DFT results

formula & symmetry & system & method & mean nearest-neighbor separation [Å] & z_max − z_min of the atomic positions [Å] & average layer-to-layer distance [Å] \\
\hline
VHf2S4Te2 & C2/m & isolated sheet, 2-layer slab & rVV10 & 2.577 & 10.43 & 6.636 \\